Simulation summary

At the r2SCAN+rVV10 level, Be1 Ca2 Sb2 (I-42d) shows an enthalpy of formation of -0.9 eV/atom.
At the r²SCAN level, Mg1 O4 Zn3 (P63mc) shows an enthalpy of formation of -1.9 eV/atom.
According to r²SCAN, zinc blende magnesium monosulfide has an enthalpy of formation of -1.6 eV/atom. Measurements on MgS (Fm-3m) find a formation enthalpy of -347 kJ/mol (298 K).
According to r²SCAN, cubic hafnium molybdate (P213) has an enthalpy of formation of -2.5 eV/atom.
According to r²SCAN, C4 Pb1 Si3 (P-43m) has an enthalpy of formation of 0.3 eV/atom.
According to r²SCAN, Eu1 O16 W1 Zr6 (P1) has an enthalpy of formation of -3.4 eV/atom.
At the r2SCAN+rVV10 level, As1 Cs4 O3 (R-3m) shows an enthalpy of formation of -1.5 eV/atom.
At the r²SCAN level, Ba3 Bi4 Hf4 K5 O24 (P-42m) shows an enthalpy of formation of -2.4 eV/atom.